Calculated properties

Task: estimate the HSE06 on r²SCAN+rVV10 geometries result for a Pca2_1 HfO₂ (011) slab in vacuum (8 cation layers) (polar along c, both faces bare and identified by their as-cleaved polarity) (remark: not checked against measurements).
Answer: E(parent bulk) − E(monoclinic P21/c bulk) 72.4 meV per cation

Q: What does PBEsol give for the band of the bend of SiH bonded to three Si (2 modes per cell) at the reacting site after the step SiH2* → SiH* + H* (bridging neighbouring atoms of two dimers in one row (Si and Ge)) on otherwise clean Si(001)-(2×1) surface (computational cell 2.4 nm² in area) (remark: not checked against measurements; the product may have lower forms; rough, from few k-points)?
A: The integrated IR absorption intensity per cell, summed over both in-plane polarisations is 360 km/mol.

Task: estimate the r²SCAN molecular dynamics result for one impact of a neutral 8 eV He atom on bare W(100) surface (incident along the normal, on a line that passes 1.86 Å from W at the top and 1.99 Å from W at the top, slab at 0 K) (remark: one trajectory, not a mean).
Answer: largest depth attained by He along the inward normal from the uppermost host atom (negative above it) 0.66 Å, minimum projectile–W separation during the impact 1.46 Å and energy of the most energetic W recoil in the target 0.31 eV

Q: What does transition-state theory on HSE06-D3(BJ)//r²SCAN+rVV10 give for the reaction O-H* + Ru(EtCp)2 → O-Ru(EtCp)* + EtCpH (Ru(EtCp)2 = bis(ethylcyclopentadienyl)ruthenium) at a full inhibitor layer of aniline (bound by aniline + OH* → C6H6N* + H2O; 3.9 per nm²), less one molecule per cell, on a-Ta₂O₅ with an OH site density of 4.7 sites/nm² (1.27 nm² supercell, gas pressure 10 Pa) (remark: not checked against measurements; one patch of a glass that a learned potential made; the slab has a lower form; with estimated vibrations)?
A: The −kB d ln k_des/d(1/T) of the gaseous product at 250 °C is 1.55 eV and the log10(k_des/s⁻¹) of the gaseous product at 250 °C is 4.7.